First-principles data

orthorhombic CrYO3 (Pnma) was studied in r2SCAN+U, where its negative of the reaction energy with ice equals 0.08 eV per molecule. Within r2SCAN, tetragonal ZrSiO4 (I41/amd) is found to have a negative of the reaction energy with ice of 0.00 eV per molecule and a first-step gravimetric water uptake from ice, relative to the starting solid of 0.00 %.